Simulation summary

Mg4MnN8Nb3 (R-3m, rhombohedral) was studied in r2SCAN meta-GGA, where its total magnetic moment per atom equals 0.3 μ_B/atom.